- PbSe2 (Pa-3), +2.4% biaxial strain in the (111) plane: DFT-r2SCAN calculated band gap E$_g$ 0.58 eV
- triclinic Ba$_2$TlInBr$_5$Cl (P1, triclinic), on the lattice of Sr2TlInBr5Cl: DFT-PBEsol (remark: without LO-TO splitting) top zone-centre optical mode 198 cm-1